First-principles data

Calculations on an atomic O adsorbate on the (111)-oriented surface of cubic cobalt metal in Fm$\bar{3}$m ((332) vicinal, no reconstruction, step B (close-packed, triangular microfacet), 11.3 Å terraces, 1 O/7.3 Å of step) with RPBE on rescaled PBEsol geometries (remark: the same calculation in r2SCAN+rVV10 missed its lab check) yield a binding energy to the step (from its best terrace site to its best step site, positive if it gathers at steps) of 0.27 eV, a change in the step energy per length (on moving the O from the terrace to the step) of -35 meV/Å, a log10 of the ratio of its best step site's occupancy to its best terrace site's (dilute Boltzmann estimate at 25 °C) of 4.5, a log10 of the ratio of its best step site's occupancy to its best terrace site's (dilute Boltzmann estimate at 200 °C) of 2.8 and a log10 of the ratio of its best step site's occupancy to its best terrace site's (dilute Boltzmann estimate at 400 °C) of 2.0.